Calculations on the (10-10) face of TaCrGe (No. 189) (11.6 Å thick layer) with PBEsol yield an E_surf of 2.70 J/m². With TM, we obtain for the (001) face of ScTi3 (No. 63) (9.3 Å thick layer) (remark: doubtful: it includes the strain energy of another functional's geometry) an E_surf of 2.00 J/m². With r2SCAN, we obtain for the (10-10) face of Ru2CoAl3 (No. 164) (10.8 Å thick layer) an E_surf of 2.89 J/m². With PBEsol, we obtain for the (101) face of EuRu2As2 (No. 139) (11.6 Å thick layer) an E_surf of 1.63 J/m². Calculations on the (110) face of PuIn (No. 123) (8.8 Å thick layer) with r²SCAN+SOC (remark: doubtful: it includes the strain energy of another functional's geometry) yield an E_surf of 0.94 J/m². With r2SCAN, we obtain for the (010) face of La6SbTe3S2 (No. 12) (13.0 Å thick layer) an E_surf of 0.88 J/m². With r2SCAN, we obtain for the (101) face of Ti5Rh4Pt (No. 123) (11.4 Å thick layer) an E_surf of 2.22 J/m². With LDA+SOC, we obtain for the (110) face of Y2CoAg (No. 123) (4.7 Å thick layer) (remark: doubtful: it includes the strain energy of another functional's geometry) an E_surf of 1.07 J/m². With SevenNet-l3i5 (machine-learned potential), we obtain for the (110) face of Al2SbBi (No. 122) (17.7 Å thick layer) an E_surf of 0.38 J/m². With PET-OMat-S+D3(BJ) (machine-learned potential), we obtain for the (11-20) face of SrCu2Se2 (No. 164) (6.2 Å thick layer) an E_surf of 0.68 J/m². With HSE12s+SOC, we obtain for the (110) face of Pt3CuAl2 (No. 123) (6.0 Å thick layer) (remark: doubtful: it includes the strain energy of another functional's geometry) an E_surf of 1.68 J/m². Calculations on the (10-10) face of Ti6In2O (No. 164) (20.3 Å thick layer) with vdW-DF3-opt2 (remark: doubtful: it includes the strain energy of another functional's geometry) yield an E_surf of 1.83 J/m².